Computed values

- vacant arsenic site near the boundary between the Al2O3 overlayer and indium-terminated InAs(001), 2.0 Å into the InAs from interface 1, the upper cation-terminated (001) face of InAs against Al2O3, at a site bonded to 4 In: TASK (remark: one site in one model; a metastable level in HSE06; includes a wider rearrangement of the stack; the defect moves or rebonds away from this site; not converged with the cell's size; the same calculation in HSE06 missed its lab check) transition level above valence band of InAs (+3/+2) 0.27 eV